Calculated properties

DFT-r2SCAN predicts that lithium fluoride (Fm-3m) (fully relaxed (001)[110] shear deformation) has a strain normal to the shear plane at 21% shear strain of 4.7 %, a strain normal to the shear plane at 23.3% shear strain of 6.4 %, a strain normal to the shear plane at 24.5% shear strain of 7.2 %, a strain normal to the shear plane at 26.2% shear strain of 8.6 % and a strain normal to the shear plane at 28% shear strain of 10.3 %.